crystal; space group; system; method; remark; calculated electronic band gap [eV]
GeBi2Sb2Se7; P3m1; +3% shear strain between [1-100] and [0001]; PBE0@PBE; doubtful: the step to a band edge, which was taken from another method's bands, may not hold here; 0.73